Simulation summary

formula & space group & functional & theoretical density [g/cm3] & formation energy ΔE$_{cp}$ relative to the most competing phases [meV per atom] & density of states at the Fermi level [per eV per atom] \\
\hline
tetragonal Cr$_2$PbBaO$_5$ & P4/mmm & r²SCAN+U & 7.10 & 238 & 0.06 \\